Calculated properties

r2SCAN with HSE06 band edges gives H_i in monoclinic Ba2WO3F4 (space group Cc) (under the most favorable growth conditions for the defect) a formation energy at the VBM for charge state +1 of -2.84 eV, a formation energy at the VBM for charge state 0 of 1.33 eV and a formation energy at the VBM for charge state -1 of 7.03 eV. r2SCAN+rVV10 with HSE06 band edges gives V_K in cubic K3Sb (space group Fm-3m) (Wyckoff site 8c, atomic coordinates 0.25, 0.25, 0.25) (remark: further charges may be stable) a (-/0) level relative to the valence band maximum of 0.42 eV and a (-/0) level's depth below the conduction band minimum of 1.05 eV. r2SCAN+rVV10 gives monoclinic cobalt chromium selenide CoCrSe4 (space group P2/m) a magnetic moment per atom of 0.4 Bohr magnetons per atom. r2SCAN gives orthorhombic Cd4OS3 (010) (space group Pmn2_1) (top layer Cd2S2, then CdO) a filled surface-state level above E_v of 0.32 eV and an isotropic surface stress f (tensile positive) of 0.2 N/m.